First-principles data

r2SCAN + T-matrix and Boltzmann transport run on 4H-silicon carbide, hafnium incorporated on the carbon sublattice (HfC), 4H phase, hexagonal carbon site, charge state 0, Hf displaced on relaxation as in a vacancy-interstitial pair, defect density 1e20 cm^-3 (remark: this method missed its lab check) finished: avg. phonon-defect scattering rate (ΔIFC only, f = 2 THz) = 0.81 ns⁻¹, avg. phonon-defect scattering rate (ΔIFC only, f = 3 THz) = 5.7 ns⁻¹, avg. phonon-defect scattering rate (ΔIFC only, f = 4 THz) = 88 ns⁻¹, avg. phonon-defect scattering rate (ΔIFC only, f = 6 THz) = 110 ns⁻¹, avg. phonon-defect scattering rate (ΔIFC only, f = 8 THz) = 210 ns⁻¹, avg. phonon-defect scattering rate (ΔIFC only, f = 12 THz) = 150 ns⁻¹